{"formula": "rhombohedral NaInO2", "sg": "R-3m, rhombohedral", "case": "[0001] axis strained by -2.25%, remaining dimensions unchanged", "xc": "PBE+D3(BJ)", "me* [m_e]": 0.28}
{"formula": "NaCl-type ScAs", "xc": "r2SCAN", "density of states N(E) averaged over approximately EF ± 0.2 eV [states/eV per atom]": 0.108, "polycrystalline shear modulus in the Voigt-Reuss-Hill approximation [GPa]": 61.77, "isotropic Young's modulus in the Voigt–Reuss–Hill (VRH) scheme [GPa]": 151.5, "elastic tensor component C11 [GPa]": 205.4, "elastic tensor component C12 [GPa]": 35.50, "elastic tensor component C44 [GPa]": 49.79}